cubic Al2 Gd3 Ni6 (Im$\bar{3}$m) by r2SCAN → interband ε2 (3 eV) 11, interband ε2 (5 eV) 6.1
orthorhombic Au8 Ga2 Zn3 (Cmmm) by r2SCAN → interband ε2 (0.5 eV) 158, interband ε2 (0.75 eV) 73, interband ε2 (1 eV) 46, interband ε2 (1.25 eV) 25, interband ε2 (1.5 eV) 14, interband ε2 (2 eV) 6.6